Simulation summary

V_O near the SiO2/GaN interface on the polar faces of GaN, 1.1 Å into the amorphous SiO2 from interface 2, the N face, (000-1), of GaN against SiO2, total charge 0, reaction: Si-Si + HF → Si-F + H-Si by HSE06 (remark: one path at one site in one model; more than one step, with one saddle converged; not checked against measurements) => E_TS − E_IS 2.03 eV, reverse barrier 1.88 eV
hydroxylated m-HfO2(-111) (2.3 terminal OH nm⁻², 2.3 bridging OH nm⁻²), reaction O-H* + NiCp2 → O-Ni(C5H5)* + CpH (first ligand exchange), slab model with a 1.31 nm² lateral cell by r2SCAN+rVV10 (remark: the saddle may be that of another motion) => ZPE correction to the forward barrier from an intermediate -0.17 eV, zero-point correction to E_TS, with the separated reactants as the zero of energy -0.02 eV
amorphous In-Ga-Zn oxide (In:Ga:Zn = 1:2:1), In atom (with a share of the trapped electrons; neighbours O at 2.15, 2.17, 2.25 and 2.30 Å; nearest metal Ga at 2.76 Å; 2.13 Å from the defect) at an O vacancy with one H 3.9 Å away (charge -1; as H on metal; the missing O was bonded to 2 Ga and 1 Zn; the metals nearest to the vacant site are Ga at 1.3 Å, Ga at 2.1 Å, In at 2.1 Å, Ga at 3.3 Å and Ga at 3.4 Å) by r2SCAN ΔSCF (remark: not checked against measurements; a learned potential made the glass; metals trap two of the electrons, and in HSE06 such forms are almost never as stable as charge +1; without the cell's charged background, about 0.2 eV higher per unit of positive charge) => ΔE_B(In 3d) with respect to the pristine-film In average -0.35 eV
reaction Ni(CH2CHCH2)* + H* → Ni* + CH3CHCH2* on Al-terminated Ni2Al3(10-11) by harmonic transition-state theory on r2SCAN+rVV10//rev-vdW-DF2 (remark: the same calculation in rev-vdW-DF2 missed its lab check on barriers; the surface itself rearranges; the saddle is only one stage's, and another may be higher; a lower minimum than the products' lies just after the saddle; DFT didn't follow the whole path) => base-10 logarithm of the per-site reverse rate constant in s⁻¹ at 300 °C and unit coverages 2.4
clean (111) surface of rhodium, W atom (bonded to 5 Cl, and to 3 Rh of the surface) of intact adsorbed WCl5, coverage 1.01 × 10¹⁴ cm⁻² by PBEsol ΔSCF on r2SCAN+rVV10 geometries (remark: not checked against measurements; includes a rearrangement of the slab; may be in another magnetic state; at best metastable, as a reacted form is lower; less sure for a transition metal in a compound) => work-function-corrected W 4f7/2 binding energy shift vs. W with 6 bonded F neighbours in WF6 vapour (Φ of the adsorbate-free surface added) -7.66 eV
the reaction NiCp(NO)(g) + 4 SiH3Cl(g) → NiSi2(s) + 2 SiCl2(g) + 2 C2H2(g) + CO(g) + 5 H2(g) + NH3(g) by CCSD(T) with measured sublimation enthalpies and rev-vdW-DF2's formation energy of the solid => reaction enthalpy at 298 K 2.92 eV
amorphous InGaO_x (In/Ga = 3/1), O atom (bonded to 1 In and 2 Ga; 2.85 Å from the defect) at an O vacancy holding two H (charge +2; as one H on metal and a hydroxyl; the missing O was bonded to 2 In and 2 Ga; nearest metals Ga at 1.8 Å, In at 2.4 Å, Ga at 2.4 Å, In at 2.4 Å and Ga at 3.4 Å) by LAK on r2SCAN geometries (remark: such values missed their lab check; a learned potential made the glass) => ¹⁷O C_Q 3.13 MHz
HO2⁻ oxidation of the Si-Si bond in Si(OH)3-Si(OH)3, a cluster model of silicon, in water, microsolvated by 3 additional H2O, c(etchant) = 1 mol/L, oxidation in multiple steps by ωB97M-V/SMD//B3LYP-D4 (remark: this method missed its lab check) => electronic energy of the pre-reaction complex with respect to the separated reactants -97.2 kJ mol⁻¹, electronic energy of the first transition state (Si–O bond formation with hydrogen transfer) with respect to the isolated reactants -75.6 kJ mol⁻¹, ΔE_INT with the bond unbroken vs. separated reactants -88.9 kJ mol⁻¹, electronic energy of the second transition state relative to the separated reactants (Si-O forms, Si-Si breaks, O-O breaks and 2 H transfers) -62.5 kJ/mol, electronic energy of the post-reaction complex with respect to the separated reactants -697.9 kJ mol⁻¹
a-SiO2 (4.1 OH/nm²), band of the symmetric Si-Cl stretch of Cl bonded to Si (mixed with the skeletal bend at Si bonded to C, two Cl and O; one mode per cell) at the reacting site before the step O-H* + O-Si(nPr)Cl2* → (O)2Si(nPr)Cl* + HCl (earlier: Si(nPr)Cl3 binds at O-H and loses Cl as HCl), computational cell 1.5 nm² in area by PBEsol (remark: such values missed their lab check in r2SCAN+rVV10; one small patch, and a learned potential made the glass; less sure, as it couples to atoms that were held) => ω_harm 497 1/cm
wurtzite gallium(III) nitride, B–Be complex (B_Ga–Be_Ga), charge 0, Cs symmetry, local vibrational mode: the 4th highest of 11 by r2SCAN (remark: may lie within the host's longitudinal optical band) => mode kinetic energy fraction on the defect B 0.38, fraction of the mode's kinetic energy on one N atom 1.67 Å from the defect B atom 0.12, fraction of the mode's kinetic energy on one N atom 1.60 Å from the defect B atom 0.09, fraction of the mode's kinetic energy on one N atom 1.65 Å from the defect B atom 0.05, mode kinetic energy fraction on the defect Be 0.05, fraction of the mode's kinetic energy on one N atom 1.66 Å from the defect B atom 0.04
dissociation of adsorbed CNH2 into CNH* and H* on Al-terminated NiAl(100) by RPBE//rev-vdW-DF2 (remark: not checked against measurements) => surface reaction energy ΔE, each adsorbate in its own cell -0.88 eV
amorphous InZnO_x (In/Zn = 1/2), Zn atom (bonded to 5 O; to 4 O without the defect; 3.01 Å from the defect) at an O vacancy (charge +2; the missing O was bonded to 2 In and 2 Zn; nearest metals Zn at 1.9 Å, In at 1.9 Å, Zn at 2.0 Å, In at 2.5 Å and Zn at 3.0 Å) by LAK on r2SCAN geometries (remark: such values missed their lab check; a learned potential made the glass) => zinc-67 quadrupolar coupling C_Q 17.0 MHz
hcp Ru (21-31) twin boundary, Ge segregant, A = 0.93 nm² per solute by PBEsol (remark: only its sign in r2SCAN was checked against measurements) => Rice-Wang embrittlement energy per solute atom, signed negative for embrittlers and positive for cohesion enhancers, solute at its lowest-energy site on either fracture surface -1.45 eV
aqueous-phase scission of the germanium–silicon bond in Ge(SiH3)(OH)F-SiH3 (a molecular model for SiGe) by the HF2⁻ ion, 3 additional explicit water molecules, 1 M etchant, associative mechanism by r2SCAN-D4/SMD//B3LYP-D4 (remark: this method missed its lab check; no saddle was found, so a constrained structure stands in for it) => Gibbs free energy of the first transition state (Ge-F bond formation and 2 H transfers) relative to the separated reactants at 25 °C 30.0 kJ mol⁻¹
rutile titania, Pt dopant on a Ti site (Pt_Ti), charge -1, spin 1/2, about D2h symmetry, nucleus: Ti with 6 O at 1.88 to 1.99 Å, 3.58 Å from the atom with the most spin, mean of 4 alike by DD-PBE0 on HSE06 geometries => local spin population from Voronoi analysis 0.088 electrons
initially adsorbate-free Si(111)-(2×2) with adatoms and rest atoms, bearing 3.9 adsorbed HCl per nm², periodic surface cell, 1.53 nm² in area by r2SCAN+rVV10 (remark: a rebuilt layer, which a real surface needn't reach) => total number of ruptured back bonds in the cell 10